When the second intermediate formed during Si–N scission of SiF₃-NHSiH₃ (Si3N4 cluster model) by aqueous H₃PO₄ (3 further explicit waters, etchant at 1 mol/L, associative path; at this point: adduct) is calculated with ωB97M-V/SMD//B3LYP-D4, the bond order (Wiberg) of the Si–N linkage to the departing fragment is 0.46, the IAO atomic charge at the Si centre is 2.02 e, the partial charge on the leaving nitrogen from intrinsic atomic orbital analysis is -0.94 e and the Wiberg bond index of the newly formed Si–O bond is 0.67.
When the first intermediate in the aqueous cleavage of the Si-N bond of Si(OH)2-NH in the ring Si(OH)2NH(SiH2NH)3 (a cluster model of silicon nitride) by water (helped by H3PO4) (3 further explicit waters, etchant at 1 mol/L, associative path; at this point: adduct) is calculated with ωB97M-V/SMD//B3LYP-D4, the bond order (Wiberg) of the Si–N linkage to the departing fragment is 0.43, the IAO atomic charge at the Si centre is 1.82 e and the partial charge on the leaving nitrogen from intrinsic atomic orbital analysis is -0.94 e.
We ran ωB97M-V/SMD//B3LYP-D4 on the sixth transition state in the aqueous cleavage of the Si-N bond of Si(NH2)3-NHSi(CH3)3 (a cluster model of SiCN) by acid hydrolysis with H3O⁺ (3 further explicit waters, etchant at 1 mol/L, associative path; at this point: Si-N breaks) (remark: the vibrations don't confirm a saddle) and found that its bond order (Wiberg) of the Si–N linkage to the departing fragment is 0.04, its IAO atomic charge at the Si centre is 1.82 e and its partial charge on the leaving nitrogen from intrinsic atomic orbital analysis is -1.01 e.
When the third intermediate in the aqueous cleavage of the Si-N bond of Si(NH2)3-NHCH3 (a cluster model of SiCN) by HF with H3O⁺ (3 further explicit waters, etchant at 1 mol/L, its parts already together, associative path; at this point: adduct) is calculated with ωB97M-V/SMD//B3LYP-D4, the bond order (Wiberg) of the Si–N linkage to the departing fragment is 0.53, the IAO atomic charge at the Si centre is 1.75 e, the partial charge on the leaving nitrogen from intrinsic atomic orbital analysis is -0.65 e and the Wiberg bond index of the newly formed Si–O bond is 0.79.